Calculated properties

formula; space group; system; functional; remark; ⁶⁹Ga isotropic hyperfine coupling [MHz]; dipolar hyperfine coupling T(⁶⁹Ga) (A∥ = A_iso + 2T) [MHz]
wurtzite GaN; P63mc; Sb on N's site, charge +2, spin 1, about C1 symmetry, nucleus: Ga with 3 N at 1.89 to 1.90 Å and 1 Sb at 2.51 Å, 2.51 Å from the atom with the most spin; PBEsol on HSE06 geometries; "the ground state is unsure; the isotropic part lacks core polarization"; -26.3; 16.7
β-Ga2O3; C2/m; Zn replacing Ga, charge 0, spin 1/2, on the Ga site with 4 O at a mean 1.84 Å, about Cs symmetry, nucleus: Ga with 6 O at 1.92 to 2.08 Å, 2.05 Å from the atom with the most spin, mean of 2 alike; HSE; the isotropic part lacks core polarization; -51.3; -0.62
InGaZnO4 (indium gallium zinc oxide); P2/m; N replacing O complexed with Li replacing Zn, Ga and Zn ordered in rows, charge +3, spin 1/2, on the O site with 2 Ga and 2 Zn at a mean 1.99 Å, about C1 symmetry, nucleus: Ga with 5 O at 1.84 to 2.11 Å, 2.67 Å from the atom with the most spin; PBEsol on HSE06 geometries; the isotropic part lacks core polarization; 69.4; 4.34